r2SCAN predicts that the point defect Mn_Ta in Ta₄N₅ (#87) has a Bader charge of Mn of 1.30 e, a magnetic moment of Mn of 3.82 μB, a relaxation volume of 0.2 Å³ and a shortest Mn-N distance of 2.02 Å. r2SCAN predicts that Mn migration by the interstitial mechanism in MoP (P-6m2) has a Bader charge of Mn (in the lowest state) of 0.09 e, a magnetic moment of Mn (in the lowest state) of 1.87 μB, a relaxation volume (in the lowest state) of 14.8 Å³, a shortest Mn-P distance (in the lowest state) of 2.09 Å and a shortest Mn-Mo distance (in the lowest state) of 2.48 Å.